Computed values

When Al₄Ir₂MoRu₂ (P3m1) (+3% axial strain along [0001] at fixed cross-section) is calculated with DFT-LDA, the DOS within ~0.2 eV of E_F is 0.719 states/eV per atom, the elastic strain energy is 9.873 meV atom⁻¹ and the uniaxial stress σ (positive in tension) is 6.497 GPa.
When Ca₅CdO₆ (Cm) is calculated with MACE-MPA-0 (machine-learned potential), the Hill shear modulus is 29.33 GPa, the Hill Young's modulus E_H is 78.38 GPa, the ν_H is 0.336, the longitudinal acoustic velocity (polycrystalline average) is 5.910 km/s, the polycrystalline transverse sound velocity is 2.935 km/s and the θ_D^el is 384.3 K.
When CSi2O6 (C222) is calculated with DFT (PBEsol), the formation energy per atom is -2.03 eV atom⁻¹.
When GaLaTe₃ (P3m1) is calculated with MACE-MPA-0+D3(BJ) (machine-learned potential) (remark: doubtful: it relaxed to a cell whose proportions differ from the given one's by over 8%; without LO-TO splitting), the highest-frequency Γ mode without LO–TO splitting is 206 cm-1.